GGA-PBEsol run on Li3LaAg4 in R-3m, #166 finished: density of states within about 0.2 eV of the Fermi energy = 0.437 states/eV per atom
r²SCAN run on spinel MgTi2O4, +1.2% uniaxial strain along [111] finished: theoretical band-gap energy = 0.00 eV
r²SCAN run on ZnIrH6 in R-3, #148 finished: heat of formation = 0.27 eV per atom
r²SCAN run on Hf2SnGeO8 in Cmmm, #65 finished: bulk modulus = 230 GPa
r²SCAN+D3(BJ) run on BiTeF in P3m1, #156 (remark: doubtful: two programs disagree under rev-vdW-DF2) finished: conduction-band effective mass = 0.24 m0
AM05 run on NiGaSn2O6 in R3, #146 finished: total magnetic moment per atom = 0.14 μ_B/atom
r²SCAN run on PtPdTe3Se in P3m1, #156 finished: V/N = 24.1 Å³/atom
GGA-PBEsol run on EuIrPb in P4/nmm, #129, at 4 GPa finished: V/N = 22.8 Å³/atom
WC run on K3SF in Pm-3m, #221 finished: orientationally averaged effective hole mass (harmonic average) = 0.979 m0
GGA-PBEsol run on Ca2HfTiO6 in I4/m, #87, +2.4% uniaxial strain along [100], other dimensions held finished: theoretical band-gap energy = 2.84 eV
MACE-MPA-0 (machine-learned potential) run on LaMnTiPb2 in I-4m2, #119 (remark: not the ground state) finished: V/N = 25.4 Å³/atom
LDA run on Zr2Ir2SnAl in P-6m2, #187 finished: density of states within about 0.2 eV of the Fermi energy = 0.638 states/eV per atom